Computed values

Within r²SCAN, SrCuCmS3 [Cmcm, no. 63] is found to have a net magnetisation of 0.00 μB per formula unit. Within r²SCAN, EuCm3(PO4)4 [Cm, no. 8] is found to have a net magnetisation of 13 μB per formula unit and a magnetization of 0.49 T.